Computed values

In experiments on unstrained PbTe (rocksalt, Fm-3m), the smallest direct gap is 0.32 eV (300 K). We ran hybrid DFT (HSE06) on lead monotelluride (space group P63/mmc) ([0001] axis strained uniaxially by -1%) and found that its calculated minimum direct band gap is 0.435 eV, its optical transition energy (median) is 2.983 eV, its energy difference ΔE with respect to the unstrained lattice is 0.570 meV per atom and its uniaxial tensile stress (negative in compression) is -0.510 GPa. We ran r2SCANh on HfZr3S6Se2 (space group R-3m) (same cell size and shape as TiZr3S6Se2) and found that its calculated minimum direct band gap is 0.792 eV.